{"compound": "TaRuAs", "space_group": "No. 216", "method": "DFT (r2SCAN)", "isochoric specific heat at 298 K [J/(g K)]": 0.195}
{"compound": "InV(PO4)2", "space_group": "C2/m", "method": "r²SCAN+U", "isochoric specific heat at 298 K [J/(g K)]": 0.544}
{"compound": "Ba(NO3)Cl", "space_group": "No. 62", "method": "DFT (r2SCAN)", "isochoric specific heat at 298 K [J/(g K)]": 0.458}
{"compound": "Rh2(SO4)3", "space_group": "No. 148", "method": "DFT (r2SCAN)", "isochoric specific heat at 298 K [J/(g K)]": 0.536}
{"compound": "CaAgVO4", "space_group": "No. 62", "method": "DFT (r2SCAN)", "isochoric specific heat at 298 K [J/(g K)]": 0.521}
{"compound": "YAgW2O8", "space_group": "P2/c", "method": "DFT (r2SCAN)", "isochoric specific heat at 298 K [J/(g K)]": 0.328}
{"compound": "CdVO3Cl", "space_group": "Pnma", "method": "DFT (r2SCAN)", "isochoric specific heat at 298 K [J/(g K)]": 0.480}
{"compound": "Ba2Y2CuPtO8", "space_group": "No. 62", "method": "DFT (r2SCAN)", "isochoric specific heat at 298 K [J/(g K)]": 0.345}
{"compound": "Mg2ZrO4", "space_group": "No. 12", "method": "DFT (r2SCAN)", "isochoric specific heat at 298 K [J/(g K)]": 0.636}
{"compound": "Cs2S3", "space_group": "Cmc21", "method": "r²SCAN+rVV10", "isochoric specific heat at 298 K [J/(g K)]": 0.322}
{"compound": "MgMn5Se6", "space_group": "No. 12", "method": "DFT (r2SCAN)", "isochoric specific heat at 298 K [J/(g K)]": 0.373}
{"compound": "Ca2Ge3O8", "space_group": "No. 12", "method": "DFT (r2SCAN)", "isochoric specific heat at 298 K [J/(g K)]": 0.554}
{"compound": "scheelite-type KIO4", "method": "DFT (r2SCAN)", "isochoric specific heat at 298 K [J/(g K)]": 0.510}
{"compound": "Ba2SrTe3", "space_group": "No. 164", "method": "r²SCAN+rVV10", "isochoric specific heat at 298 K [J/(g K)]": 0.198}
{"compound": "YCuTe2", "space_group": "No. 156", "method": "r²SCAN+rVV10", "isochoric specific heat at 298 K [J/(g K)]": 0.237}
{"compound": "K3ScSi2O7", "space_group": "No. 194", "method": "DFT (r2SCAN)", "isochoric specific heat at 298 K [J/(g K)]": 0.722}
{"compound": "Ag2TeSeS2", "space_group": "Cc", "method": "r²SCAN+rVV10", "isochoric specific heat at 298 K [J/(g K)]": 0.292}
{"compound": "Ba3Mn2V4O14F2", "space_group": "No. 12", "method": "r²SCAN+U", "isochoric specific heat at 298 K [J/(g K)]": 0.487}
{"compound": "Cs2SiP2", "space_group": "No. 72", "method": "r²SCAN+rVV10", "isochoric specific heat at 298 K [J/(g K)]": 0.317}
{"compound": "CaMgSe2", "space_group": "No. 166", "method": "DFT (r2SCAN)", "isochoric specific heat at 298 K [J/(g K)]": 0.426}
{"compound": "K2NaRuF6", "space_group": "No. 14", "method": "DFT (r2SCAN)", "isochoric specific heat at 298 K [J/(g K)]": 0.690}
{"compound": "Mg4TeSe2S", "space_group": "No. 115", "method": "r²SCAN+rVV10", "isochoric specific heat at 298 K [J/(g K)]": 0.439}
{"compound": "BaC2S2O6F6", "space_group": "No. 15", "method": "r²SCAN+rVV10", "isochoric specific heat at 298 K [J/(g K)]": 0.626}
{"compound": "Rb6IBr5", "space_group": "No. 12", "method": "r²SCAN+rVV10", "isochoric specific heat at 298 K [J/(g K)]": 0.285}
{"compound": "KNaNdNbO5", "space_group": "No. 129", "method": "DFT (r2SCAN)", "isochoric specific heat at 298 K [J/(g K)]": 0.478}
{"compound": "BaLa2MnS5", "space_group": "No. 140", "method": "DFT (r2SCAN)", "isochoric specific heat at 298 K [J/(g K)]": 0.333}
{"compound": "BeZnSi2As4", "space_group": "No. 82", "method": "DFT (r2SCAN)", "isochoric specific heat at 298 K [J/(g K)]": 0.399}
{"compound": "TlSb3F18", "space_group": "No. 147", "method": "r²SCAN+rVV10", "isochoric specific heat at 298 K [J/(g K)]": 0.487}
{"compound": "RbIn(SeO3)2", "space_group": "Pnma", "method": "DFT (r2SCAN)", "isochoric specific heat at 298 K [J/(g K)]": 0.429}
{"compound": "alpha-KYW2O8", "method": "DFT (r2SCAN)", "isochoric specific heat at 298 K [J/(g K)]": 0.361}
{"compound": "TiV2O4", "space_group": "No. 227", "method": "r²SCAN+U", "isochoric specific heat at 298 K [J/(g K)]": 0.619}
{"compound": "BiMg2InO6", "space_group": "No. 146", "method": "DFT (r2SCAN)", "isochoric specific heat at 298 K [J/(g K)]": 0.410}